1. NbS₃TeW (space group P3m1, no. 156), 2:2 superlattice: rev-vdW-DF2 ΔEf -0.83 eV/atom
2. AgCu₂Ni (space group P4/mmm, no. 123): DFT-r2SCAN (remark: doubtful: it includes the strain energy of another functional's geometry) ΔEf 0.17 eV/atom
3. Mn₂Ni₃Pt₃ (space group Pmmm, no. 47): WC (remark: doubtful: it includes the strain energy of another functional's geometry) ΔEf -0.22 eV/atom
4. Mg2ZnCdO4 (space group P-4m2), 2 + 2 superlattice: MACE-MPA-0 (machine-learned potential) ΔEf -2.05 eV/atom